First-principles data

When Ru2AlSi (Fm-3m) (+1% uniaxial strain along [110]) is calculated with DFT-r2SCAN, the lowest Γ-point phonon frequency excluding acoustic modes (imaginary reported as negative) is 199.0 cm-1.
We ran DFT-r2SCAN on rhombohedral ordered Ge0.7Si0.3 (R3m) (+1.6% biaxial strain in the (11-20) plane) and found that its lowest Γ-point phonon frequency excluding acoustic modes (imaginary reported as negative) is 54.96 cm-1.
We ran DFT-HSE06 on hexagonal Ni2GeSb (P-6m2) and found that its lowest Γ-point phonon frequency excluding acoustic modes (imaginary reported as negative) is 151.0 cm-1.
We ran DFT-r2SCAN on rhombohedral Ba4N2FI (R-3m) and found that its lowest Γ-point phonon frequency excluding acoustic modes (imaginary reported as negative) is 26.24 cm-1.
When Mg2BiSbO6 (R-3) is calculated with DFT-r2SCAN, the lowest Γ-point phonon frequency excluding acoustic modes (imaginary reported as negative) is 99.52 cm-1.
When tetragonal MnGaSi (I4/mmm) (+1% biaxial strain in the (001) plane) is calculated with DFT-PBEsol, the lowest Γ-point phonon frequency excluding acoustic modes (imaginary reported as negative) is 81.40 cm-1.
We ran DFT-HSE06 on monoclinic ordered Cd0.75Hg0.25S0.25Te0.75 (Pm) (at 1.5 GPa) and found that its lowest Γ-point phonon frequency excluding acoustic modes (imaginary reported as negative) is 21.07 cm-1.
When chalcopyrite CdSnAs2 (I-42d) (+1% uniaxial strain along [110]) is calculated with DFT-r2SCAN, the lowest Γ-point phonon frequency excluding acoustic modes (imaginary reported as negative) is 44.83 cm-1.
We ran DFT-r2SCAN on monoclinic SrCaCdS3 (C2/c) (on the lattice of SrCaMgS3) and found that its lowest Γ-point phonon frequency excluding acoustic modes (imaginary reported as negative) is 37.45 cm-1, its average high-frequency dielectric constant is 5.365 and its directionally averaged long-wavelength refractive index is 2.316.
When CaN2Cl2 (C2/m) (+2.4% biaxial strain in the (001) plane) is calculated with r2SCAN+D3(BJ), the lowest Γ-point phonon frequency excluding acoustic modes (imaginary reported as negative) is 37.09 cm-1.
We ran PET-OMat-S (machine-learned potential) on ZrIr2Zn (P4/mmm) (-0.75% biaxial strain in the (110) plane) and found that its lowest Γ-point phonon frequency excluding acoustic modes (imaginary reported as negative) is 115.7 cm-1.
When orthorhombic Zr4NiCu (Cmmm) is calculated with DFT-PBEsol, the lowest Γ-point phonon frequency excluding acoustic modes (imaginary reported as negative) is 61.49 cm-1.
We ran SevenNet-l3i5+D3(BJ) (machine-learned potential) on tetragonal ordered Cs0.5Rb1.5Te (P-4m2) and found that its lowest Γ-point phonon frequency excluding acoustic modes (imaginary reported as negative) is 40.14 cm-1.
When monoclinic IrSnTe (P21/c) (-4.5% biaxial strain in the (001) plane, other dimensions held) is calculated with DFT-PBEsol, the lowest Γ-point phonon frequency excluding acoustic modes (imaginary reported as negative) is 68.12 cm-1.
When orthorhombic ordered CdS0.5Se0.25Te0.25 (Amm2) is calculated with Stillinger-Weber (force field), the lowest Γ-point phonon frequency excluding acoustic modes (imaginary reported as negative) is 69.47 cm-1.
When antiperovskite Ca3SnO (Pm-3m) (-1.5% uniaxial strain along [111]) is calculated with rev-vdW-DF2 (remark: doubtful), the lowest Γ-point phonon frequency excluding acoustic modes (imaginary reported as negative) is 114.8 cm-1.